Simulation summary

With r2SCAN molecular dynamics, we obtain for the recoil ejection of Ir from the surface of bare Ir(100) slab (outermost Ir atom (8 Ir–Ir bonds to the surface) given a recoil energy of 9.032 eV along the outward normal, 1.18 nm² cell, 0 K, single trajectory) a normal kinetic energy of the Ir atom at 17.32 fs of 7.89 eV, a normal kinetic energy of the Ir atom at 37.23 fs of 6.63 eV, a normal kinetic energy of the Ir atom at 59.12 fs of 5.21 eV, a normal kinetic energy of the Ir atom at 79.94 fs of 3.88 eV, a normal kinetic energy of the Ir atom at 109.92 fs of 2.48 eV and a normal kinetic energy of the Ir atom at 145.58 fs of 1.51 eV.